Computed values

compound, symmetry, system, theory, remark, result
Al5Pt2Ir3, "P4/mmm, no. 123", ε_biax = -2% in the (001) plane, OFR2, -, electronic density of states near the Fermi level (within about 0.2 eV) 0.252 states/eV per atom; strain energy 9.444 meV per atom; mean biaxial stress (tension positive) -5.591 GPa
Cs2Fe3ZrF12, C2/m, -, r2SCAN, -, magnetic moment per atom 0.22 μB per atom
AuV, "Pm-3m, no. 221", -, LDA, -, magnetic moment per atom 0.93 μB per atom
In2V2C, "P63/mmc, no. 194", -, r2SCAN, -, electronic density of states near the Fermi level (within about 0.2 eV) 0.575 states/eV per atom
Bi2SbGaTe6, R3m, -, r2SCAN+D3(BJ), -, electronic density of states near the Fermi level (within about 0.2 eV) 0.092 states/eV per atom
SnS2, "Fd-3m, no. 227", -, PBEsol, -, Hill-averaged shear modulus GH 27.09 GPa; Young's modulus (Voigt–Reuss–Hill average) 66.64 GPa; single-crystal elastic constant C11 66.16 GPa; single-crystal elastic constant C12 28.65 GPa; single-crystal elastic constant C44 34.66 GPa
Sr2NiCuP2, P-6m2, -, PBEsol, -, single-crystal elastic constant C33 120.1 GPa; single-crystal elastic constant C44 42.71 GPa; Poisson's ratio (Hill) 0.252; longitudinal wave velocity of the polycrystalline aggregate 5.352 km/s; polycrystalline transverse sound velocity 3.082 km/s; Debye temperature (elastic) 377.4 K
BAl6P2As5, "Imm2, no. 44", ε_biax = +1% in the (001) plane, r2SCAN, -, computed minimum direct band gap 0.947 eV
MgAt2, "I-42d, no. 122", -, HISS, -, Debye temperature (elastic) 71.67 K
Mg2ZnSb2, Ibam, -, PBEsol, -, formation energy from the elements -0.23 eV atom⁻¹
PtCo3, "I4/mmm, no. 139", uniaxial [001] strain of -1.5%, PBEsol+DMFT, -, largest long-lived d-shell local moment in the paramagnetic state 0.902 μ_B; largest unscreened (instantaneous) d-shell local moment 1.669 μ_B; quasiparticle mass enhancement 2.338
Sn7In2, "P-31m, no. 162", ε_biax = -0.5% in the (0001) plane, r2SCAN, -, electronic density of states near the Fermi level (within about 0.2 eV) 0.417 states/eV per atom; mean biaxial stress (tension positive) -0.575 GPa
PdFe3Sc4, "Cmmm, no. 65", lattice fixed to that of Sc4Ru3Pd, PBEsol, -, magnetic moment per atom 0.21 μB per atom
ScPb2NbO6, Amm2, -, PBEsol, doubtful, average electron effective mass 1.01 mₑ
BiAg2SbO4, "C2, no. 5", lattice fixed to that of K2BiSbO4, PBEsol, -, lowest q = 0 optical phonon frequency ν_opt (minus sign if imaginary) 34.48 1/cm
In5AsSb4, "I-4, no. 82", -, LDA, -, formation energy from the elements -0.12 eV atom⁻¹